{"compound": "tetragonal Ba5BiSbO2", "space_group": "P4/mmm", "method": "HSE06 with spin–orbit coupling", "undoped carriers of each sign (300 K) [per cm³]": 1.4e+14, "undoped carriers of each sign (600 K) [per cm³]": 7.8e+16, "undoped carriers of each sign (900 K) [per cm³]": 9.8e+17}